First-principles data

α-Al<sub>2</sub>O<sub>3</sub> [R-3c], defect pair of a F substitutional on O and a Zn substitutional on Al (FO–ZnAl), charge -1, spin 1/2, about C1 symmetry, nucleus: Al with 5 O at 1.83 to 2.00 Å, 3.27 Å from the atom with the most spin
functional: DD-PBE0 on HSE06 geometries
remark: this charge is never the stable one; the isotropic part lacks core polarization
isotropic hyperfine parameter a for ²⁷Al: 400 MHz
²⁷Al dipolar hyperfine coupling b (A<sub>∥</sub> = a<sub>iso</sub> + 2b): 17.6 MHz

polar orthorhombic (Pca21) HfO2 with Al on 9.38% of the cation sites and V on 9.38% of the cation sites, stress-free, one quasi-random Hf26Al3V3O64 cell, single domain, axis 1 the long one and 3 along the polarization as counted from fluorite
functional: r²SCAN+rVV10
remark: not checked against measurements
piezoelectric constant e<sub>31</sub>: -4.43 C m⁻²
piezoelectric constant e<sub>32</sub>: -2.79 C m⁻²
piezoelectric constant e<sub>15</sub>: -1.40 C m⁻²
piezoelectric constant e<sub>24</sub>: 0.72 C m⁻²

AlCl3I on θ-CuAl2(101), Al/Cu termination
functional: rev-vdW-DF2
remark: some starts fell apart, so it may be short-lived
q<sub>ads</sub> (Bader): -1.13 e
Δφ on adsorption at 1.41 nm² per adsorbate: 0.54 eV
highest-frequency harmonic mode of the adsorbate: 501 1/cm

aqueous conversion of [WO3(C2H4NO2)(C2H5NO2)]⁻ (distorted octahedral, singlet, ligand bound by 1 amine N and 2 carboxyl O, protonated at amine N) to [WO2(C2H4NO2)(C2H5NO2)(OH)2]⁻ (octahedral, singlet, ligand bound by 1 amine N and 1 carboxyl O, protonated at amine N), balanced by liquid water; ligand, in any protonation state: glycinate
functional: ωB97M-V/SMD//B3LYP-D4 with no outer waters
remark: not checked against measurements
change in standard Gibbs free energy at 25 °C: 16.1 kJ/mol

Al(C<sub>2</sub>H<sub>5</sub>)<sub>3</sub> adsorbed on an Al<sub>3</sub>Sc(111) surface terminated by aluminum and scandium and already carrying 2.5 cyclopentadienyl ligands per square nanometer, 2.03 nm² cell
functional: rev-vdW-DF2
remark: the surface itself rearranges
shortest bond between an Al atom of the adsorbate and an Al atom of the surface: 2.98 angstrom
smallest bond length between Al of the adsorbate and Sc of the surface: 3.08 angstrom
smallest bond length between C of the adsorbate and Sc of the surface: 2.70 angstrom
smallest bond length between H of the adsorbate and Sc of the surface: 2.24 angstrom
maximum Al–C bond distance in the adsorbate: 2.05 angstrom
longest C-C bond length in the adsorbate: 1.54 angstrom

amorphous multicomponent oxide with In, Ga and Zn cations in a mole ratio of 1:3:6, O atom (neighbours Ga at 1.90 Å (which has 4 O), Zn at 1.99 Å (4 O), Zn at 2.07 Å (4 O), Zn at 2.10 Å (4 O); 2.2 Å from the defect) at an O vacancy (charge +2; the missing O was bonded to 2 Ga and 1 Zn; nearest metals Ga at 2.0 Å, Zn at 2.5 Å, Zn at 3.1 Å, Ga at 3.2 Å and Zn at 3.4 Å)
functional: r²SCAN with half a core hole
remark: such values missed their lab check; a learned potential made the glass; includes a lasting rearrangement of the glass
O K-edge XAS onset shift vs. the same atom in the defect-free structure: 0.33 eV
E<sub>centroid</sub>(with defect) − E<sub>centroid</sub>(without defect) for the same atom's O K-edge absorption: -0.40 eV

indium gallium oxide (amorphous, 3 In per 1 Ga), hydroxyl's O at interstitial H (charge +1)
functional: HSE06 ΔSCF on r²SCAN geometries
remark: a learned potential made the glass; without the cell's charged background, about 0.2 eV higher per unit of positive charge; some sites aren't minima in HSE06; some sites include a lasting rearrangement of the glass
mean O 1s core-level binding-energy shift over 33 sites (relative to the O mean in the defect-free film): 1.57 eV
lowest O 1s core-level shift among 33 sites, relative to the mean O 1s binding energy of the defect-free film: 0.94 eV
maximum ΔE<sub>B</sub>(O 1s) over 33 sites, referenced to the mean for O in the defect-free film: 2.85 eV
O 1s core-level binding energy shift relative to the O average in the defect-free film, averaged over the 9 sites bonded to 2 In and 1 Ga: 1.72 eV
average O 1s chemical shift for oxygen bonded to 3 In (17 sites, relative to the mean oxygen binding energy in the defect-free film): 1.48 eV
O 1s core-level binding energy shift relative to the O average in the defect-free film, averaged over the 3 sites bonded to 1 In and 1 Ga: 1.64 eV

wet-chemical oxidation of silicon by an aqueous NH<sub>3</sub>/H<sub>2</sub>O<sub>2</sub> mixture as modeled at the Si-Si bond of the SiH(SiH<sub>3</sub>)(OH)-SiH<sub>3</sub> cluster, 3 further explicit waters, etchant at 1 mol/L, its parts already together, multistep oxidation
functional: PBE0-D3(BJ)/SMD//B3LYP-D4
remark: this method missed its lab check
Gibbs energy change ΔG for forming the prereaction complex from the separated reactants at 25 °C: 12.5 kJ/mol
G<sub>rel</sub> of the Si–O bond-forming, H-transfer transition state TS1 (25 °C, zero at separated reactants): 39.7 kJ/mol
Gibbs energy of the addition intermediate at 25 °C measured from the isolated reactants: 30.9 kJ/mol
free energy of the second transition state (Si–O bond forming, Si–Si and O–O bonds breaking, hydrogen transfer) with respect to the isolated reactants at 25 °C: 42.9 kJ/mol
G(product complex) − G(separated reactants) at 25 °C: -486.3 kJ/mol

hydroxylated monoclinic HfO2(-111), with 2.3 terminal OH and 2.3 bridging OH per nm², surface O atom (bonded to Hf, and to Zr of the adsorbate; accepting an H bond from O; level with the adsorbate-free surface's top heavy atom) beside the adsorbed product of the step O-Zr(C5H5)(NMe2)2* + H2O → O-Zr(C5H5)(NMe2)(OH)* + HNMe2 (earlier: ZrCp(NMe2)3 binds at O-H and loses NMe2 as HNMe2), coverage 0.76 per nm²
functional: r²SCAN on r²SCAN+rVV10 geometries
remark: the product may have lower forms
ground-state Bader charge of O: -1.24 e
QTAIM charge of O in the presence of the core hole, including the hole's charge: -0.77 e

extra Ge atom in organosilicate glass (SiCOH) with one methyl group to each Si, mean over cells' lowest sites
functional: PBEsol on r²SCAN geometries
remark: not checked against measurements; the glass is a bond-switching model
E(2+/0) - E<sub>VBM</sub>: 1.41 eV

Ge(110) terminated with one F per outermost Ge atom, etch step H(g) → H (on the site's own Ge), with the surface's Ge-Ge parted (the first reaction of H• near the Ge-Ge back bond of (*Ge)(*GeF)GeF2; once the site has reacted with 1 F2), 1.36 nm² cell
functional: r²SCAN+rVV10
remark: not checked against measurements
reaction energy referenced to the separated reactants: -1.54 eV

Ru [P6<sub>3</sub>/mmc], ordered Mn-for-Ru substitution (1 per 16 Ru sites), neutral Ru15Mn cell of symmetry P-6m2, in tension along [0001], other stresses relaxed
functional: DFT-PBEsol
σ<sub>true</sub> (tension, ε = 11.1%): 41.3 GPa
σ<sub>true</sub> (tension, ε = 12.5%): 40.7 GPa
σ<sub>true</sub> (tension, ε = 15%): 39.3 GPa

cubic Si [Fd-3m], (111) cleavage through a layer of interstitial Ni, 1.95 Ni per nm² or 1 per 4 primitive cells of the plane, neutral cell, cut between atomic planes 2.36 Å apart, with Ni in the crystal before cleaving
functional: DFT-r2SCAN
Ni Bader charge: -0.24 e
d<sub>min</sub>(Ni-Si): 2.294 angstrom
dilation normal to the plane of the sheet: 0.02 angstrom

bixbyite In<sub>2</sub>O<sub>3</sub> [Ia-3], defect pair of a N substitutional on O and a W substitutional on In (NO–WIn), charge +2, C1 symmetry, local vibrational mode: the 6th highest of 6, mostly of atoms other than the defect's N, in a phonon gap
functional: DFT-r2SCAN
remark: may lie within the host's longitudinal optical band
fraction of the mode's kinetic energy on a nearby O atom: 0.04
fraction of the mode's kinetic energy on one In atom 2.33 Å from the defect N atom: 0.04

(0001) face of beta-Si<sub>3</sub>N<sub>4</sub> carrying 6.0 NH<sub>2</sub> sites and 6.0 NH sites per nm², band of the N-H stretch of hydrogen-bonded NH bonded to two B and Si (one mode per cell) at the reacting site after the step N-H* + B2H6 → N-B2H5* + H2, 1.5 nm² cell
functional: DFT-PBEsol
remark: not checked against measurements; the product may have lower forms; rough, from few k-points
total in-plane IR intensity per cell (both components added): 1600 km/mol

As-doped layered hexagonal Al<sub>0.75</sub>Sc<sub>0.25</sub>N, held flat, with As on 2.08% of anion sites, stress-free, one quasi-random Al36Sc12N47As cell
functional: r²SCAN+rVV10
cell volume normalized per cation site: 21.65 Å³
c/a ratio: 1.268

cubic NbC [Fm-3m], Au diffusing by the vacancy mechanism, on C's site, paired with a vacancy of C
functional: DFT-r2SCAN
Bader charge on Au at the saddle point: -0.86 e
Au magnetic moment at the saddle point: 0 μB
relaxation volume at the saddle point: 20.7 Å³
closest Au-C contact in the saddle-point configuration: 2.12 angstrom
closest Au-Nb contact in the saddle-point configuration: 2.49 angstrom

F-43m AlSb containing 5.4×10²⁰ cm⁻³ of Se_Sb defects (3.12% of Sb sites), periodic array of neutral dopants, at the undoped r2SCAN+rVV10 lattice, no spin-orbit coupling
functional: DFT-r2SCAN
remark: not checked against measurements
calculated undoped host band gap: 1.469 eV

C [Fd-3m], Au on C's site, net spin 1 μB at charge +2 and 2 μB at charge +1
functional: DFT-r2SCAN
remark: the spin is unsure; such energies were too low in their lab check
vertical emission energy for radiative capture of an electron by the defect in charge state +2: 3.94 eV
E<sub>opt</sub> (vertical), hole photoionization to the valence band from charge +2: 0.42 eV

CH<sub>2</sub>N* → HCN* + H* over the clean Al-terminated D023-ZrAl<sub>3</sub>(110) surface
functional: r²SCAN+rVV10//rev-vdW-DF2
remark: the same calculation in rev-vdW-DF2 missed its lab check
E<sub>a</sub> from the adsorbed reactant: 1.29 eV

zinc-blende AlAs [F-43m], Au interstitial migration, path: the lowest for long-range travel, charge +1
functional: DFT-r2SCAN
remark: a rival form or path lies close; not checked against measurements
minimum eigenvalue of ΔP<sub>ij</sub> = P<sub>ij</sub>(saddle) − ⟨P<sub>ij</sub>(ground state)⟩, averaged over orientations, P being the elastic dipole tensor (positive for expansion): -2.2 eV
intermediate principal component of the activation elastic dipole, saddle point minus orientation-averaged ground state (positive if it expands the crystal): -1.3 eV
largest principal value of the saddle-point elastic dipole tensor relative to the orientationally averaged ground-state dipole tensor (positive for lattice expansion): -1.3 eV

amorphous In-Ga-Zn oxide (In:Ga:Zn = 1:4:1), O atom (bonded to 2 In, 1 Ga and 1 Zn; to 1 In, 1 Ga and 1 Zn without the defect; 3.78 Å from the defect) at an O vacancy holding one H (charge -1; as H on metal; the missing O was bonded to 1 In and 2 Ga; nearest metals In at 1.7 Å, Ga at 1.9 Å, Ga at 1.9 Å, Ga at 3.2 Å and Ga at 3.6 Å)
functional: DFT-r2SCAN
remark: not checked against measurements; a learned potential made the glass; metals trap two of the electrons, and in HSE06 such forms are almost never as stable as charge +1; without the cell's charged background, about 0.2 eV higher per unit of positive charge; with the core hole its sign may differ
initial-state O 1s core-level shift (CLS) from the mean O binding energy in the defect-free film: -0.24 eV
ΔE<sub>B</sub>(O 1s, initial state) with respect to the same site in the defect-free cell: 0.21 eV

indium zinc oxide (amorphous, 2 In per 1 Zn), In atom (bonded to 5 O; to 6 O without the defect; 2.51 Å from the defect) at an O vacancy holding one H (charge +1; as H on metal; the missing O was bonded to 4 In and 1 Zn; nearest metals Zn at 2.1 Å, In at 2.3 Å, In at 2.3 Å, In at 2.5 Å and In at 2.7 Å)
functional: DFT-r2SCAN
remark: not checked against measurements; a learned potential made the glass; without the cell's charged background, about 0.2 eV higher per unit of positive charge; with the core hole its sign may differ
initial-state In 1s core-level shift (CLS) from the mean In binding energy in the defect-free film: 0.29 eV
ΔE<sub>B</sub>(In 1s, initial state) with respect to the same site in the defect-free cell: 0.15 eV

amorphous multicomponent oxide with In, Ga and Zn cations in a mole ratio of 3:1:1, In atom (bonded to 4 O; to 5 O without the defect; 2.31 Å from the defect) at an O vacancy (charge +2; the missing O was bonded to 3 In and 1 Zn; nearest metals Zn at 2.1 Å, In at 2.3 Å, In at 2.4 Å, In at 2.6 Å and Ga at 3.8 Å)
functional: DFT-r2SCAN
remark: such values missed their lab check, which had only other elements; a learned potential made the glass
quadrupole coupling constant C_Q of ¹¹⁵In: -210 MHz
asymmetry parameter η of the electric field gradient tensor: 0.54